Computed values

reaction CH3NC(CH3)NCH* + O* → CH3NC(CH3)NC* + OH* on the Rh(111) surface / harmonic transition-state theory on rev-vdW-DF2 (remark: this method missed its lab check on barriers) / log10 of the forward rate constant in s⁻¹ (200 °C, per site at unit coverages): -1.0 / log10 of the forward rate constant in s⁻¹ (300 °C, per site at unit coverages): 1.6 / log10 of the forward rate constant in s⁻¹ (400 °C, per site at unit coverages): 3.4 / log10 of the backward rate constant in s⁻¹ (300 °C, per site at unit coverages): 1.3
the reaction C2H5* + O* → C2H4* + OH* on Mo(110) / harmonic transition-state theory on RPBE//rev-vdW-DF2 / log10 of the forward rate constant in s⁻¹ (200 °C, per site at unit coverages): 0.3 / log10 of the forward rate constant in s⁻¹ (300 °C, per site at unit coverages): 2.6 / log10 of the forward rate constant in s⁻¹ (400 °C, per site at unit coverages): 4.2 / log10 of the backward rate constant in s⁻¹ (300 °C, per site at unit coverages): 8.4
reaction Mo((CH3)3CN)2(N(CH3)2)(NH)* + H* → Mo((CH3)3CN)2(NH)* + HN(CH3)2* on Mo/N-terminated β-Mo2N(001) / harmonic transition-state theory on r2SCAN+rVV10//rev-vdW-DF2 (remark: the same calculation in rev-vdW-DF2 missed its lab check on barriers; the program warned about an electronic state; the saddle is only one stage's, and another may be higher; DFT didn't follow the whole path) / log10 of the forward rate constant in s⁻¹ (200 °C, per site at unit coverages): -5.9 / log10 of the forward rate constant in s⁻¹ (300 °C, per site at unit coverages): -2.7 / log10 of the forward rate constant in s⁻¹ (400 °C, per site at unit coverages): -0.4 / log10 of the backward rate constant in s⁻¹ (300 °C, per site at unit coverages): 1.5
the reaction W(OH)* + H* → W* + H2O* on W(110) / harmonic transition-state theory on RPBE//rev-vdW-DF2 (remark: the saddle is only one stage's, and another may be higher; DFT didn't follow the whole path) / log10 of the forward rate constant in s⁻¹ (200 °C, per site at unit coverages): -6.9 / log10 of the forward rate constant in s⁻¹ (300 °C, per site at unit coverages): -3.2 / log10 of the forward rate constant in s⁻¹ (400 °C, per site at unit coverages): -0.6 / log10 of the backward rate constant in s⁻¹ (300 °C, per site at unit coverages): 11.5
reaction between surface-bound MoO(OH) and one hydrogen adatom that leaves MoO and H2O adsorbed on the Si-terminated (10-11) face of hexagonal MoSi2 / harmonic transition-state theory on optB88-vdW//rev-vdW-DF2 (remark: the same calculation in rev-vdW-DF2 missed its lab check on barriers; the barrier may be far too high, as the path may not begin at the reactant's lowest pose; only an estimate, as no saddle converged) / log10 of the forward rate constant in s⁻¹ (200 °C, per site at unit coverages): -9.9 / log10 of the forward rate constant in s⁻¹ (300 °C, per site at unit coverages): -5.3 / log10 of the forward rate constant in s⁻¹ (400 °C, per site at unit coverages): -2.1 / log10 of the backward rate constant in s⁻¹ (300 °C, per site at unit coverages): 7.7
elementary step cyclo[C(C(C)(CH3))CHCHC(CH2)CHCH]* + O* -> cyclo[C(C(C)(CH3))CHCHC(CH)CHCH]* + OH* on the Ru(10-11) surface / harmonic transition-state theory on optB88-vdW//rev-vdW-DF2 (remark: the same calculation in rev-vdW-DF2 missed its lab check on barriers) / log10 of the forward rate constant in s⁻¹ (200 °C, per site at unit coverages): -0.7 / log10 of the forward rate constant in s⁻¹ (300 °C, per site at unit coverages): 1.7 / log10 of the forward rate constant in s⁻¹ (400 °C, per site at unit coverages): 3.4 / log10 of the backward rate constant in s⁻¹ (300 °C, per site at unit coverages): 6.6
the reaction Ir(EtCp)(chd)* + O* → Ir(cyclo[CH2CHCHCHCHCH])(EtCp)* + OH* on Ir(111), chd: 1,3-cyclohexadiene / harmonic transition-state theory on RPBE//rev-vdW-DF2 / log10 of the forward rate constant in s⁻¹ (200 °C, per site at unit coverages): 5.7 / log10 of the forward rate constant in s⁻¹ (300 °C, per site at unit coverages): 7.2 / log10 of the forward rate constant in s⁻¹ (400 °C, per site at unit coverages): 8.2 / log10 of the backward rate constant in s⁻¹ (300 °C, per site at unit coverages): -3.7
fragmentation of surface-bound C2H5 into surface-bound CH3 and CH2 on the Si-terminated (021) plane of C49-type TiSi2 (a shortest, b longest) / harmonic transition-state theory on RPBE//rev-vdW-DF2 / log10 of the forward rate constant in s⁻¹ (200 °C): -8.5 / log10 of the forward rate constant in s⁻¹ (300 °C): -4.6 / log10 of the forward rate constant in s⁻¹ (400 °C): -1.9 / log10 of the backward rate constant in s⁻¹ (300 °C, per site at unit coverages): -4.6
the reaction SiF3* → SiF2* + F* on Si-terminated NbSi2(10-12) / harmonic transition-state theory on RPBE//rev-vdW-DF2 / log10 of the forward rate constant in s⁻¹ (200 °C): 9.4 / log10 of the forward rate constant in s⁻¹ (300 °C): 10.1 / log10 of the forward rate constant in s⁻¹ (400 °C): 10.6 / log10 of the backward rate constant in s⁻¹ (300 °C, per site at unit coverages): 13.1
ScCp2Cl* + AlH2* → ScCp2* + AlH2Cl* on the Al/Sc-terminated Al3Sc(111) surface / harmonic transition-state theory on rev-vdW-DF2 (remark: this method missed its lab check on barriers) / log10 of the forward rate constant in s⁻¹ (200 °C, per site at unit coverages): 6.4 / log10 of the forward rate constant in s⁻¹ (300 °C, per site at unit coverages): 7.5 / log10 of the forward rate constant in s⁻¹ (400 °C, per site at unit coverages): 8.3 / log10 of the backward rate constant in s⁻¹ (300 °C, per site at unit coverages): 10.4
the reaction Ti(NH)F2* → TiF2* + NH* on N/Ti-terminated TiN(100) / harmonic transition-state theory on RPBE//rev-vdW-DF2 (remark: the barrier may be too low, as DFT didn't follow the whole path) / log10 of the forward rate constant in s⁻¹ (200 °C): -16.3 / log10 of the forward rate constant in s⁻¹ (300 °C): -11.3 / log10 of the forward rate constant in s⁻¹ (400 °C): -7.9 / log10 of the backward rate constant in s⁻¹ (300 °C, per site at unit coverages): 4.2
the reaction Al(CH3CH(CH2)CH3)2Cl* → Al(CH3CH(CH2)CH3)Cl* + CH3CH(CH2)CH3* on Al/Rh-terminated RhAl(110) / harmonic transition-state theory on rev-vdW-DF2 (remark: this method missed its lab check on barriers; an adsorbate has partly split) / log10 of the forward rate constant in s⁻¹ (200 °C): 7.1 / log10 of the forward rate constant in s⁻¹ (300 °C): 8.1 / log10 of the forward rate constant in s⁻¹ (400 °C): 8.8
reaction Ni(CH2CHCH2)2* + O* → Ni(CH2CHCH2)(CH2CHCH)* + OH* on the Ni(111) surface / harmonic transition-state theory on r2SCAN+rVV10//rev-vdW-DF2 (remark: the same calculation in rev-vdW-DF2 missed its lab check on barriers) / log10 of the forward rate constant in s⁻¹ (200 °C, per site at unit coverages): 5.1 / log10 of the forward rate constant in s⁻¹ (300 °C, per site at unit coverages): 6.5 / log10 of the forward rate constant in s⁻¹ (400 °C, per site at unit coverages): 7.6 / log10 of the backward rate constant in s⁻¹ (300 °C, per site at unit coverages): 1.6
surface reaction Al(CH3CH(CH2)CH3)2(ads) + TiBr4(ads) → Al(CH3CH(CH2)CH3)2Br(ads) + TiBr3(ads) on Al-terminated γ-TiAl(110) / harmonic transition-state theory on RPBE//rev-vdW-DF2 (remark: may include the slab's own magnetism; the program warned about an electronic state; close to its periodic image, so may depend on the cell's size; a lower minimum lies just before the saddle) / log10 of the forward rate constant in s⁻¹ (200 °C, per site at unit coverages): 8.8 / log10 of the forward rate constant in s⁻¹ (300 °C, per site at unit coverages): 9.5 / log10 of the forward rate constant in s⁻¹ (400 °C, per site at unit coverages): 10.0
reaction Ta((CH3)3CN)(NH3)* → Ta((CH3)3CN)* + NH3* on N-terminated ε-TaN(10-11) / harmonic transition-state theory on rev-vdW-DF2 (remark: this method missed its lab check on barriers; the barrier may be too low, as DFT didn't follow the whole path) / log10 of the forward rate constant in s⁻¹ (200 °C): 5.9 / log10 of the forward rate constant in s⁻¹ (300 °C): 7.2 / log10 of the forward rate constant in s⁻¹ (400 °C): 8.1 / log10 of the backward rate constant in s⁻¹ (300 °C, per site at unit coverages): 5.5
the reaction SiO* → O* + Si* on Ru/Si-terminated CsCl-type RuSi(110) / harmonic transition-state theory on RPBE//rev-vdW-DF2 (remark: a pose that displaces a surface atom is lower) / log10 of the forward rate constant in s⁻¹ (200 °C): -0.6 / log10 of the forward rate constant in s⁻¹ (300 °C): 1.6 / log10 of the forward rate constant in s⁻¹ (400 °C): 3.2
the reaction Al(Me-amd)I* → AlI* + Me-amd* on Al/Ir-terminated IrAl(110), Me-amd: N,N'-dimethylacetamidinate / harmonic transition-state theory on rev-vdW-DF2 (remark: this method missed its lab check on barriers; DFT didn't follow the whole path) / log10 of the forward rate constant in s⁻¹ (200 °C): 5.1 / log10 of the forward rate constant in s⁻¹ (300 °C): 6.2 / log10 of the forward rate constant in s⁻¹ (400 °C): 6.9 / log10 of the backward rate constant in s⁻¹ (300 °C, per site at unit coverages): 11.7
the reaction SiI(CH3)3* → SiI(CH3)2* + CH3* on Cu(111) / harmonic transition-state theory on r2SCAN+rVV10//rev-vdW-DF2 (remark: the same calculation in rev-vdW-DF2 missed its lab check on barriers; only an estimate, as no saddle converged) / log10 of the forward rate constant in s⁻¹ (200 °C): 1.9 / log10 of the forward rate constant in s⁻¹ (300 °C): 3.6 / log10 of the forward rate constant in s⁻¹ (400 °C): 4.8 / log10 of the reaction probability per collision from the gas (300 °C): -5.4
CH3N_ads → CH3_ads + N_ads on silicon-terminated Mo3Si(110) / harmonic transition-state theory on RPBE//rev-vdW-DF2 / log10 of the forward rate constant in s⁻¹ (200 °C): -5.7 / log10 of the forward rate constant in s⁻¹ (300 °C): -2.4 / log10 of the forward rate constant in s⁻¹ (400 °C): -0.1 / log10 of the backward rate constant in s⁻¹ (300 °C, per site at unit coverages): -2.8
the reaction cyclo[CH(SiI)CHCHCHCH]* → cyclo[CH(Si)CHCHCHCH]* + I* on Ni-terminated δ-Ni2Si(100) (axes b < a < c) / harmonic transition-state theory on rev-vdW-DF2 (remark: this method missed its lab check on barriers) / log10 of the forward rate constant in s⁻¹ (200 °C): 10.8 / log10 of the forward rate constant in s⁻¹ (300 °C): 11.0 / log10 of the forward rate constant in s⁻¹ (400 °C): 11.2 / log10 of the backward rate constant in s⁻¹ (300 °C, per site at unit coverages): 3.6
surface reaction Al(N(CH3)2)Cl(ads) → AlCl(ads) + N(CH3)2(ads) on CoAl(110) with Al/Co termination / harmonic transition-state theory on r2SCAN+rVV10//rev-vdW-DF2 (remark: the same calculation in rev-vdW-DF2 missed its lab check on barriers; the slab's lower magnetic state isn't used) / log10 of the forward rate constant in s⁻¹ (200 °C): 8.5 / log10 of the forward rate constant in s⁻¹ (300 °C): 9.2 / log10 of the forward rate constant in s⁻¹ (400 °C): 9.6 / log10 of the backward rate constant in s⁻¹ (300 °C, per site at unit coverages): 8.9
SiH2I2* → SiH2I* + I* on the Si-terminated tetragonal WSi2(112) surface / harmonic transition-state theory on r2SCAN+rVV10//rev-vdW-DF2 (remark: the same calculation in rev-vdW-DF2 missed its lab check on barriers) / log10 of the forward rate constant in s⁻¹ (200 °C): 10.4 / log10 of the forward rate constant in s⁻¹ (300 °C): 10.8 / log10 of the forward rate constant in s⁻¹ (400 °C): 11.1 / log10 of the backward rate constant in s⁻¹ (300 °C, per site at unit coverages): -2.8 / log10 of the reaction probability per collision from the gas (300 °C): -0.7
CH3O_ads → CH3_ads + O_ads on aluminum-terminated Al3Ti(110) / harmonic transition-state theory on rev-vdW-DF2 (remark: this method missed its lab check on barriers) / log10 of the forward rate constant in s⁻¹ (200 °C): 4.0 / log10 of the forward rate constant in s⁻¹ (300 °C): 5.8 / log10 of the forward rate constant in s⁻¹ (400 °C): 7.0 / log10 of the backward rate constant in s⁻¹ (300 °C, per site at unit coverages): -4.9